Simulation summary

crystal; space group; system; theory; remark; enthalpy of formation [eV atom⁻¹]; measured
BaLaRh; R-3m; -; r2SCAN+rVV10; -; -0.4; -
triclinic NbS₃; -; -; r2SCAN+rVV10; -; -1.0; -
double perovskite Ba₂CoWO₆; -; -; r2SCAN+U; -; -2.6; -
Ru₀.₅Cr₀.₅Si; P2₁3; random mixed crystal; DFT (r2SCAN); -; -0.4; -
Ni₀.₂Mg₀.₈Au₂F₈; P2₁/c; random mixed crystal; r2SCAN+U; -; -1.8; -
C₀.₉₃₃Sn₀.₀₆₇; Fd-3m; random mixed crystal; DFT (r2SCAN); Its mixing energy is beyond any such alloy's, so the calculation probably failed; 0.8; -
PdSiSn (75% Sn); Pnma; random mixed crystal; DFT (r2SCAN); -; -0.5; -
Pt₃In₀.₅Zr₀.₅; Pm-3m; random mixed crystal; DFT (r2SCAN); -; -0.8; -
Be2SeS; I-42d; -; DFT (r2SCAN); -; -1.1; -
Cd0.114Zn0.886Te; F-43m; random alloy; r2SCAN+rVV10; -; -0.5; -
Y₄ZrN₅; I4/m; -; DFT (r2SCAN); -; -2.0; -
3R-NbS₂; -; -; r2SCAN+rVV10; -; -1.2; NbS2 (phase not stated): formation enthalpy -356 kJ/mol, or -1.23 eV/atom (298.15 K)
Co₂₁GaHfB₆; Fm-3m; random mixed crystal; DFT (r2SCAN); -; -0.2; -
Li₂Mg₂P₃O₉N; P2₁3; -; DFT (r2SCAN); -; -2.5; -
CaLa2O4; Pnma; -; DFT (r2SCAN); -; -3.4; -
SrZn; R-3m; -; r2SCAN+rVV10; -; -0.2; -
SnSe0.75Te0.25; Pnma; random alloy; r2SCAN+rVV10; -; -0.4; -
Ge2.222Si0.778N4; P63/m; random alloy; DFT (r2SCAN); -; -0.4; -
Sn₀.₈₅₇Mo₀.₁₄₃S₂; P-3m1; random mixed crystal; r2SCAN+rVV10; -; -0.5; -
Ge₀.₅In₀.₅Te; Fm-3m; random mixed crystal; r2SCAN+rVV10; -; -0.2; -
Ba2Y0.5Tm0.5RuO6; Fm-3m; random alloy; DFT (r2SCAN); -; -2.8; -
orthorhombic CaTiO3; Pnma; -; DFT (r2SCAN); -; -3.4; formation enthalpy -1661 kJ/mol (perovskite, 298.15 K)
Li₂PaBr₆; P-31m; -; r2SCAN+rVV10; -; -1.7; -
Ge0.733Pt0.267Te; R3m; random alloy; r2SCAN+rVV10; -; 0.0; -
MgCdTe₂; P3m1; -; r2SCAN+rVV10; -; -0.8; -
NbAsP (50% P); I4₁md; random mixed crystal; DFT (r2SCAN); -; -0.9; -
Mn₄SiO₄(TeO₃)Br₂; P2₁/m; -; r2SCAN+U+rVV10; -; -2.0; -
(Ag₀.₁₂₅Cu₀.₈₇₅)₂CdGeS₄; Pmn2₁; random mixed crystal; DFT (r2SCAN); -; -0.5; -
MgHg₄Se₅; I-4m2; -; r2SCAN+rVV10; -; -0.5; -
GaGeCl; Cmcm; -; r2SCAN+rVV10; -; -0.6; -
RhAlIn (76.7% In); Pm-3m; random mixed crystal; DFT (r2SCAN); -; -0.6; -
Co₄B₆O₁₃; I-43m; -; r2SCAN+U; -; -2.2; -